| crystal | symmetry | theory | bulk modulus K [GPa] |
|---|---|---|---|
| RbAgZnS₂ | C2/c | PET-OMat-S (machine-learned potential) | 39 |
| silver niobate | R3̄c | PBEsol | 193 |